As measured, bulk SrBi2O6 (P-31m) has an optical gap of 1.93 eV (diffuse reflectance). LDA gives the (11-20) surface plane of trigonal SrBi2O6 in P-31m (film 11.2 angstroms in thickness) a calculated band gap of 0.8 eV.
HISS gives Hf substituting for Y in Y2AgNi3Ge4 in C222 (1 in 6) a density of electronic states g(E) within roughly 0.4 eV on either side of the Fermi level of 0.282 states/eV per atom.
Experiment gives V3Al (phase not stated) a band gap of 0 eV (a metal, no gap). HSE06 predicts that V3Al in Fm-3m has a calculated band gap of 0.0 eV.
MACE-MPA-0 (machine-learned potential) gives a substitutional germanium impurity at the nitrogen site (site 3 of 5) in monoclinic ordered YSc1.5In1.5N4 in C2/m (sublattice concentration 1/16) a substitution energy E_sub of 4.7 eV.
HSE06 gives the (100) surface of InGaAl2O6 in C2/c (8.0 Å film) an ionization potential of 8.4 eV.
LDA gives the (001) surface plane of triclinic Ni2SeTe2 in P-1 (film 5.0 angstroms in thickness) a density of electronic states g(E) within roughly 0.2 eV on either side of the Fermi level of 0.973 states/eV per atom.
PBEsol predicts that tetragonal ordered Ta0.5Nb2.5W in I4/mmm has a density of electronic states g(E) within roughly 0.2 eV on either side of the Fermi level of 1.057 states/eV per atom.
PBEsol predicts that the (100) surface plane of orthorhombic Ca2HfO4 in Pbam (film 14.2 angstroms in thickness) has a calculated lowest direct band-gap energy E_dir of 2.657 eV.